{"compound": "Pt-Cu-Al compound PtCuAl6", "space_group": "Pmmm, no. 47", "system": "neutral missing Cu atom, supercell size: 32 atoms", "method": "HSE", "mean density of states in a window of roughly ±0.4 eV centred on EF [states/eV per atom]": 0.336}
{"compound": "Ta-Nb-W-Ru compound Ta2NbWRu2", "space_group": "Cmmm, no. 65", "system": "neutral Nb-on-Ru antisite, pure-element reservoirs, 24-atom supercell", "method": "r2SCAN+SOC", "E_form [eV]": 0.07}
{"compound": "Rh-Pd-Au compound RhPd3Au5", "space_group": "Imm2, no. 44", "method": "GGA-PBEsol", "mean density of states in a window of roughly ±0.4 eV centred on EF [states/eV per atom]": 0.972, "mixing energy relative to RhPd8 and RhAu8 in the I4/mmm structure [meV/atom]": -47.66}
{"compound": "rhombohedral BaTiO3", "system": "Rb-for-Ba substitution, substituted fraction x = 1/9", "method": "r²SCAN", "remark": "doubtful", "cell spin magnetic moment [μ_B]": 1}
{"compound": "lead tin sulfide (Pb2SnS3)", "space_group": "Pmmn, no. 59", "system": "(100) facet, 12.4 Å thick film", "method": "HSEsol", "ionization energy [eV]": 4.67}
{"compound": "Ge2Sb4Se3Te5", "space_group": "Cm", "system": "As substituting for Te (site 5 of 5), 1 in 15", "method": "rVV10", "substitution energy E_sub [eV]": 0.36}
{"compound": "BiTeSe4", "space_group": "P-1, no. 2", "system": "two-dimensional (2D) nanosheet, 3-layer stack", "method": "rVV10", "average nearest-neighbour interatomic distance [Å]": 2.878, "vertical distance between the top and bottom atoms [Å]": 15.58, "mean interlayer d-spacing [Å]": 6.056}
{"compound": "La2CoCuO6", "space_group": "R-3", "system": "(11-20) surface, 8.2 Å film", "method": "r2SCAN+rVV10", "remark": "doubtful", "maximum local spin moment [μ_B]": 2.200}
{"compound": "ordered AgInS0.5Te1.5", "space_group": "C2, no. 5", "method": "HSE", "compression modulus [GPa]": 42}
{"compound": "Rh4BiP3S4", "space_group": "R3, no. 146", "method": "r²SCAN", "strong-absorption onset (α = 10 μm⁻¹) [eV]": 1.593, "spectral reflectance at 589 nm [%]": 49.85, "n(589 nm)": 5.150, "optical extinction coefficient at a wavelength of 589 nm": 1.804, "n(193 nm)": 1.503, "optical extinction coefficient at a wavelength of 193 nm": 2.086}
{"compound": "CuC2NH2Br", "space_group": "P-1, no. 2", "system": "two-dimensional (2D) nanosheet, 1L", "method": "GGA-PBEsol", "E_vac − E_CBM [eV]": 3.67}
{"compound": "InGaNSb", "space_group": "Pmn21, no. 31", "system": "(100) facet, 11.5 Å thick film", "method": "r2SCAN+SOC", "surface energy σ [J m⁻²]": 0.25}